Simulation summary

Ag12InAu3 [Im-3m]; SCAN+rVV10 (remark: doubtful: it includes the strain energy of another functional's geometry); ΔE_mix vs. Pm-3m Ag3In and Pm-3m Ag3Au -3.311 meV per atom